How well do first-principles methods describe DyMn2Si2 (I4/mmm)?

### Net moment
| source | value | notes |
|---|---|---|
| measured | 1.31 μB | saturation moment per atom, ThCr2Si2 type, powder, 4.2 K, at 20 kOe, Faraday method |
| GGA-PBEsol | 1.64 μB/atom | calculated |
| r2SCAN meta-GGA | 1.812 μB/atom | calculated |
| LDA+U | 1.533 μB/atom | calculated |
| AM05+U | 1.602 μB/atom | calculated |
| HSE06 hybrid DFT | 2.575 μB/atom | calculated |
| TM | 1.708 μB/atom | calculated |
| WC | 0.967 μB/atom | calculated |
| PBEsol+SOC | 1.625 μB/atom | calculated |

### Lattice constant a
| source | value | notes |
|---|---|---|
| measured | 3.923 Å | ThCr2Si2 type, powder, X-ray diffraction |
| GGA-PBEsol | 3.852 Å | calculated |

### Lattice constant c
| source | value | notes |
|---|---|---|
| measured | 10.453 Å | ThCr2Si2 type, powder, X-ray diffraction |
| GGA-PBEsol | 10.14 Å | calculated |